Calculations on the gas-phase dissociative electron attachment e⁻ + SeHPh → SePh⁻ + H with PBE0-D3(BJ)//ωB97X-D3(BJ) (remark: not checked against measurements) yield a thermodynamic energy threshold E_thr at 0 K of 0.78 eV.
Calculations on the gas-phase dissociative electron attachment e⁻ + V(NEtMe)4 → V(NEtMe)3⁻ + NEtMe with PBE0-D3(BJ)//ωB97X-D3(BJ) (remark: not checked against measurements) yield a thermodynamic energy threshold E_thr at 0 K of 2.14 eV.
Calculations on the OH⁺ + Ba(OH) + 2e⁻ fragmentation channel of gas-phase Ba(OH)2 under electron impact with B2GP-PLYP-D3(BJ)//ωB97X-D3(BJ) (remark: not checked against measurements) yield a thermodynamic energy threshold E_thr at 0 K of 17.37 eV.
With r2SCAN-D4//ωB97X-D3(BJ), we obtain for the dissociative attachment process e + TiF2Cl2 → F + TiFCl2⁻ in the gas phase (remark: not checked against measurements) a thermodynamic energy threshold E_thr at 0 K of 4.26 eV.
With CCSD(T)//ωB97X-D3(BJ), we obtain for the gas-phase dissociative ionization e⁻ + CHI → CH + I⁺ + 2 e⁻ (remark: a ground state's spin is unsure; spin-contaminated) a thermodynamic energy threshold E_thr at 0 K of 12.89 eV.
With PBE0-D3(BJ)//ωB97X-D3(BJ), we obtain for the gas-phase dissociative ionization e⁻ + LaCl3(SMe2) → LaCl3 + Me2S⁺ + 2 e⁻ (remark: not checked against measurements) a thermodynamic energy threshold E_thr at 0 K of 9.55 eV.
Calculations on the gas-phase reaction e + YH3 → YH2 + H⁺ + 2e with ωB97M-V//ωB97X-D3(BJ) (remark: not checked against measurements) yield a thermodynamic energy threshold E_thr at 0 K of 16.57 eV.
Calculations on the electron-induced heterolytic cleavage YH2(OH) → YH(OH)⁺ + H⁻ in the gas phase with r2SCAN-D4//ωB97X-D3(BJ) (remark: not checked against measurements) yield a thermodynamic energy threshold E_thr at 0 K of 8.06 eV.
Calculations on electron-impact dissociative attachment of GaH2Cl gas forming GaHCl and H⁻ with r2SCAN-D4//ωB97X-D3(BJ) (remark: not checked against measurements) yield a thermodynamic energy threshold E_thr at 0 K of 2.52 eV.
Calculations on the gas-phase dissociative electron attachment e⁻ + MnMe(CO)4 → MnMe(CO)3⁻ + CO with ωB97M-V//ωB97X-D3(BJ) (remark: not checked against measurements; the double hybrid and the other functionals disagree) yield a thermodynamic energy threshold E_thr at 0 K of -0.27 eV.
With B2GP-PLYP-D3(BJ)//ωB97X-D3(BJ), we obtain for the gas-phase ion-pair formation e⁻ + RuCpH(CO) → RuCp(CO)⁺ + H⁻ + e⁻ (remark: not checked against measurements) a thermodynamic energy threshold E_thr at 0 K of 8.88 eV.
Calculations on the gas-phase dissociative ionization e⁻ + InFBr2 → InFBr + Br⁺ + 2 e⁻ with PBE0-D3(BJ)//ωB97X-D3(BJ) (remark: not checked against measurements) yield a thermodynamic energy threshold E_thr at 0 K of 14.84 eV.
Calculations on dissociative electron attachment to gas-phase MoCl(OH) forming OH⁻ and MoCl with B2GP-PLYP-D3(BJ)//ωB97X-D3(BJ) (remark: not checked against measurements) yield a thermodynamic energy threshold E_thr at 0 K of 2.35 eV.
Calculations on the gas-phase dissociative ionization e⁻ + GaMe2(hfac) → GaMe(hfac) + CH3⁺ + 2 e⁻ (hfac: hexafluoroacetylacetonato) with ωB97M-V//ωB97X-D3(BJ) (remark: not checked against measurements) yield a thermodynamic energy threshold E_thr at 0 K of 12.74 eV.
With PBE0-D3(BJ)//ωB97X-D3(BJ), we obtain for the dissociative attachment process e + MoF3Cl2 → Cl + MoF3Cl⁻ in the gas phase (remark: not checked against measurements) a thermodynamic energy threshold E_thr at 0 K of 0.08 eV.
Calculations on the electron-induced heterolytic cleavage HONO → N(OH)⁺ + O⁻ in the gas phase (parent molecule: nitrous acid) with CCSD(T)//ωB97X-D3(BJ) (remark: not checked against measurements) yield a thermodynamic energy threshold E_thr at 0 K of 13.80 eV.